Calculated properties

formula & symmetry & case & method & remark & result \\
\hline
amorphous Ta2O5 with 4.7 OH per nm² & - & bis(ethylcyclopentadienyl)ruthenium adsorbed on a full inhibitor layer of bis(dimethylamino)dimethylsilane (bound by SiMe2(NMe2)2 + H* → SiC4H12N* + C2H7N; 3.1 per nm²), less one molecule per cell,, 1.27 nm² cell & rev-vdW-DF2//r2SCAN+rVV10 & not checked against measurements; one patch of a glass that a learned potential made; the slab has a lower form & non-dissociative adsorption energy (negative if bound) -0.67 eV \\
AlBrCl3 adsorbed on Al-terminated γ-TiAl(110) & - & - & RPBE//rev-vdW-DF2 & the same calculation in rev-vdW-DF2 missed its lab check & formation energy referenced to solid Al and gas-phase HBr, HCl and H2 -4.80 eV \\
low-density a-InGaZnO4 model with ρ = 4.75 g·cm⁻³ & - & Zn atom (bonded to 4 O at 1.96 to 2.10 Å), quenched sample no. 2, free of defects & r2SCAN with semicore states & such values missed their lab check; a learned potential made the glass & electric quadrupole interaction constant C_Q(⁶⁷Zn) -19.6 MHz \\
the reaction RuCp2* → Ru(cyclo[CCHCHCHCH])(Cp)* + H* on Ru(10-11) & - & - & harmonic transition-state theory on RPBE//rev-vdW-DF2 & the reactant is unbound in this method, so this means little & lg(k_fwd/s⁻¹) at 200 °C 8.9; lg(k_fwd/s⁻¹) at 300 °C 9.6; lg(k_fwd/s⁻¹) at 400 °C 10.1 \\
amorphous 2:3:1 indium-gallium-zinc oxide & - & O atom (bonded to 2 Ga and 1 Zn at 1.82 to 2.00 Å), quenched sample no. 2, free of defects & r2SCAN with semicore states & such values missed their lab check; a learned potential made the glass & ¹⁷O quadrupole coupling constant (C_Q) 6.44 MHz \\
lone copper adatom on suspended monolayer 1H-MoTe2 with a molybdenum monovacancy & - & - & rev-vdW-DF2 on r2SCAN+rVV10 geometries & the same calculation in r2SCAN+rVV10 missed its lab check & E_ads at the most favorable site, referenced to the isolated atom, positive for binding 4.11 eV; energy of the most strongly bound site measured from the adatom state on the pristine sheet -2.80 eV \\
amorphous In-Zn-O with In:Zn = 5:1 & - & In atom (neighbours O at 2.15, 2.16, 2.17 and 2.23 Å; nearest metal Zn at 2.95 Å; 1.94 Å from the defect) with the most spin in its sphere at an O vacancy (charge +1; the missing O was bonded to 4 In; nearest metals In at 1.9 Å, In at 2.1 Å, In at 2.4 Å, In at 2.9 Å and In at 3.7 Å) & HSE06 on r2SCAN geometries & not checked against measurements; a learned potential made the glass; it may ionize in a larger cell; this method's Ga and In couplings were 30 to 70% too small in two measured radicals; the isotropic part lacks core polarization; this form is never the stable one in HSE06 & Fermi contact term for ¹¹⁵In 3314 MHz; principal hyperfine parameter A_ii of ¹¹⁵In (smallest in magnitude) 3243 MHz; principal hyperfine parameter A_ii of ¹¹⁵In (second largest in magnitude) 3248 MHz; ¹¹⁵In hyperfine coupling tensor principal component (largest in magnitude) 3450 MHz \\
(010) 180° domain wall in orthorhombic Pca21 HfO2 & - & tetragonal pattern retained, polar layers in registry, -1% biaxial strain perpendicular to the polar axis & LDA on r2SCAN+rVV10 geometries & not checked against measurements & domain wall energy per unit area 479.1 mJ/m²; areal energy barrier for the whole domain wall to move by one step, oxygen not leaving its cation tetrahedron 41.7 mJ/m² \\
planar-constrained hexagonal h-GaN with 25% of the cations replaced by Dy & - & zero stress, one Ga36Dy12N48 special quasirandom structure (SQS) & r2SCAN & not checked against measurements & energy relative to the wurtzite phase 327.9 meV per formula unit \\
the second intermediate in the aqueous cleavage of the Si-Si bond of Si(OSiH3)(SiH3)2-SiH3 (a cluster model of silicon under its native oxide) by OH⁻ & - & 3 further explicit waters, etchant at 1 mol/L, associative path; at this point: with the bond broken and a new group on the center & B3LYP-D4/C-PCM & - & distance between the central Si and the leaving Si 3.940 angstrom \\
Cu diffusion along the Σ5 (210)[001] symmetric tilt grain boundary in fcc Al & - & - & RPBE & the same calculation in r2SCAN missed its lab check & E_m of the Cu–vacancy complex on Al sites, ∥ [001] 0.67 eV; E_m of the Cu–vacancy complex on Al sites, ∥ [1-20] 0.71 eV; E_m^[001] (Cu interstitial/interstitialcy) 0.65 eV; E_m^[1-20] (Cu interstitial/interstitialcy) 0.95 eV \\
alpha-quartz SiO2 & P3221 & F on O's site next to Ge on Si's site, charge 0, C1 symmetry, local vibrational mode: the only one, mainly a stretch of Si-F, in a phonon gap & r2SCAN & - & fraction of the mode's kinetic energy localized on the defect's F atom 0.48; squared amplitude of the normalized mass-weighted eigenvector on a Si atom 1.57 Å from the defect F 0.43; angle between the c axis and the displacement of the defect F atom 70 deg \\
SiO2/Si(001) & - & Si dangling bond (backed by three Si, a model of the Pb1 centre) near the interface, 0.6 Å into the Si from interface 2, total charge 0, reaction: Si-H + NH3 → Si-NH2 + H2 & r2SCAN+rVV10 + transition-state theory with a kT/h prefactor & one path at one site in one model; an end point may not be fully relaxed; more than one step, with one saddle converged; not checked against measurements & log10 k_−1 (k_−1 in s⁻¹, reverse step, ZPE-corrected) at 125 °C -6.4; log10 k_−1 (k_−1 in s⁻¹, reverse step, ZPE-corrected) at 400 °C 1.7 \\
w-ZnO & - & film orientation (0001), biaxial strain -3%, switching path: uniform, via layered hexagonal & HSE06 on r2SCAN+rVV10 geometries & - & calculated band gap (at the transition state) 2.85 eV \\
diamond cubic Si & - & point defect Sc_i, charge 0, spin 3/2, about Td symmetry, nucleus: Sc with 10 Si at 2.50 to 2.79 Å, part of the defect and with the most spin & r2SCAN on HSE06 geometries & the ground state is unsure; sensitive to the k-mesh & net unpaired spin inside the atomic Voronoi polyhedron 0.624 electrons \\
manganese at the Σ27 (115)[1-10] symmetric tilt boundary in face-centered cubic copper & - & replacing Cu at the most open boundary site, coverage of one solute atom per 1.00 nm² & r2SCAN & this method missed its lab check & E_seg vs. substitutional solute in bulk Cu (E_seg < 0: segregation favored) -0.30 eV \\
the reactant complex of the gas-phase reaction Hf(CH3O)3Cp + Si(NH2)4 → Hf(NHSi(NH2)3)(CH3O)3 + CpH & - & singlet; second reactant: a molecular model of an amino group; surface modeled: silicon nitride & PW6B95-D3(BJ)//ωB97X-D3(BJ) & not checked against measurements & enthalpy relative to the separated reactants at 298 K -44.0 kJ/mol \\
SiF4* → SiF3* + F* on Si/Ti-terminated Ti5Si3(0001) & - & - & RPBE//rev-vdW-DF2 & not checked against measurements; the program warned about an electronic state; its magnetic state may differ from rev-vdW-DF2's & energy change of the surface reaction, each species adsorbed on its own -1.35 eV \\
gaseous [AlMe2Cl]2 & - & name: chlorodimethylaluminium dimer & ωB97M-V//ωB97X-D3(BJ) & - & C 2p character of the vertically ionized orbital 70 %; Cl 3p character of the vertically ionized orbital 14 %; C 2s character of the vertically ionized orbital 5 %; H 1s character of the vertically ionized orbital 5 %; rms radius of the orbital vacated by ionization without geometry relaxation 2.9 angstrom \\
splitting of CCHCHCCHC* into CCHCHC* and CHC* on the (111) face of rhodium with preadsorbed oxygen at 6.0 × 10¹⁴ cm⁻² & - & cell cross-section 1.01 nm^2 & r2SCAN+rVV10//rev-vdW-DF2 & the same calculation in rev-vdW-DF2 missed its lab check on clean surfaces' barriers; the slab's lower magnetic state isn't used & E_TS − E_IS, with the adsorbed reactant as initial state 1.82 eV; reverse E_a relative to isolated adsorbed products 1.27 eV; transition-state destabilization relative to the clean surface, both energies referenced to the gas (positive = less stable) 1.61 eV \\
dissociation step H2(a) → 2 H(a) over Mo(321) with an adlayer of 5.4 SiCl per nm² & - & cell cross-section 1.11 nm^2 & optB88-vdW//rev-vdW-DF2 & not checked against measurements; an adsorbed state may be short-lived; it may split as it lands; the layer is metastable & energy change of the surface reaction, each species adsorbed on its own -0.78 eV \\
bare MgO(100) surface & - & surface Mg atom (bonded to 5 O, and to F of the adsorbate; 0.2 Å above the adsorbate-free surface's top heavy atom) beside reacted HF (split into F (on Mg) and H (on O)), surface coverage 0.71 nm⁻² & r2SCAN ΔSCF on r2SCAN+rVV10 geometries & its lab check passed, but had no case like this; its calibration, in a metal, may not carry over; other products may be lower & Mg 2p3/2 XPS binding energy referred to the vacuum level of the surface before adsorption and calibrated to a single measured peak 53.75 eV \\
dissociation of adsorbed AlHF2 into AlHF* and F* on Al-terminated Al3Ta(110) & - & - & rev-vdW-DF2 & this method missed its lab check; the top lies below the separated reactants or products & E_TS − E_IS, with the adsorbed reactant as initial state 0.68 eV; E_a,app (from the gas-phase reactant) -1.42 eV \\
amorphous Al2O3 with 7.2×10¹⁴ OH/cm² & - & reaction O-H* + MoO2Cl2 → O-MoO2Cl* + HCl at a full inhibitor layer of dichlorodimethylsilane (bound by SiMe2Cl2 + H* → SiC2H6Cl* + HCl; 3.6 per nm²), 10 Pa gas pressure, 1.11 nm² cell & transition-state theory on HSE06-D3(BJ)//r2SCAN+rVV10 & not checked against measurements; one patch of a glass that a learned potential made; the slab has a lower form; with estimated vibrations & log10(k/s⁻¹) from the adsorbed state at 400 °C -6.5 \\
ScPd & Pm-3m & single-crystalline, (111) top surface, I ∥ [10-1], specularity parameter p = 0 at all surfaces & r2SCAN + a Boltzmann size-effect model & not checked against measurements; its bulk resistivity comes from a calculation that missed its lab check & 295 K resistivity of a square nanowire, 5 nm × 5 nm cross-section 27.1 micro-ohm cm; 295 K resistivity of a square nanowire, 10 nm × 10 nm cross-section 18.4 micro-ohm cm; 295 K resistivity of a square nanowire, 20 nm × 20 nm cross-section 14.1 micro-ohm cm \\
wurtzite GaN & - & Li_Ga–V_N, net spin moment: 1 μB for charge 0, 0 μB for charge -1, metastable defect configuration for charge -1 & DD-r2SCAN & one charge is never the lowest (negative U); such barriers missed their lab check, and real ones can be far lower & electron capture barrier E_b (classical, CCD, initial charge state q = 0) 0.34 eV; ΔE_b for e⁻ capture (Marcus), initial charge state 0 0.37 eV; Marcus activation energy for hole capture by the defect in charge state -1 0.07 eV \\
the gas-phase reaction Pt(CH3)2(CO)2 → Pt(CH3)2(CO) + CO & - & - & optB88-vdW//PBE0-D3(BJ) & not checked against measurements & Δ_rH(298 K) 138.3 kJ/mol \\
cyclic adsorbate cyclo[C(CHCH)CHCHCHCH] on an Ir(211) slab & - & - & r2SCAN+rVV10//rev-vdW-DF2 & the same calculation in rev-vdW-DF2 missed its lab check & reaction energy of formation from gaseous CH4 and gaseous H2 5.95 eV \\
AlF2* → AlF* + F* on Al/Co-terminated CoAl(110) & - & - & rev-vdW-DF2 & - & r(Al···F) of the scissile bond in the transition structure 2.69 angstrom; imaginary frequency of the transition state (magnitude, rigid slab) 136 cm^-1; Q_ads^TS (Bader, net) -0.04 e; zero-point energy correction to the forward activation energy -0.02 eV \\
C & Fd-3m & Se on C's site & DD-RSH-CAM & - & ZPL energy for hole capture by the +1 charge state 3.07 eV; lattice relaxation energy for hole capture by the +1 charge state 0.66 eV; mean phonon energy ħω for hole capture at q = +1 91 meV; lower-bound estimate of the Huang–Rhys parameter S for hole trapping in charge state +1 7.2; classical barrier for nonradiative hole capture in charge state +1 2.21 eV; emission peak energy for radiative hole capture in charge state +1 2.41 eV \\
H-precovered 4H-SiC(0001) surface with bilayer steps, bare only where the reaction needs open sites & - & reaction GeH4(g) → GeH3* + H* (dissociative adsorption; GeH3 goes to the C atom and H to the Si atom) at an atom of a step's edge and a top atom bonded to it (bare C and bare Si), periodic surface cell, 2.62 nm² & HSE06-D3(BJ)//r2SCAN+rVV10 & not checked against measurements & energy of adsorption before reaction, with negative values for bound states -0.60 eV; energy change on going from the separated reactants to the product -2.70 eV; reaction energy at the most stable site found, from separated reactants to product -3.26 eV \\
CaTiO3 in its perovskite form & - & fully strained (001)-oriented film on LaNiO3, P21/m symmetry, pseudocubic axes a ≤ b & r2SCAN+rVV10 & this method missed its lab check; r2SCAN+rVV10 missed a lab check of how strain shifts anatase's soft mode & soft-mode frequency (E ∥ a) 74 cm^-1; frequency of the b-polarised soft phonon 84 cm^-1; soft TO mode frequency for E ∥ c 64 cm^-1; Δε_soft/ε_ion along a 0.67; Δε_soft/ε_ion along b 0.88; soft-mode fraction of the ionic dielectric constant along c 0.94 \\